DFT results

| Crystal | Space group | System | Functional | Remark | Result |
|---|---|---|---|---|---|
| TiNiSi2 | P4/nmm | - | hybrid DFT (HSE06) | - | lowest optical phonon frequency at Γ (imaginary shown as negative) 153.3 cm⁻¹ |
| 1T-hafnium diselenide | P-3m1, No. 164 | ε_[11-20] = -1.6%, uniaxial | r2SCAN+D3(BJ) | without LO-TO splitting | ω_max(Γ) 226 cm⁻¹ |
| HfSeTe | P3m1, No. 156 | under biaxial strain of +3% in the (0001) plane | r2SCAN+rVV10 | - | cell volume per atom 29.3 Å3/atom |
| ordered CuIn0.5Ga0.5S2 | I-42m, No. 121 | - | PBEsol+D3(BJ) | - | calculated energy gap 0.21 eV |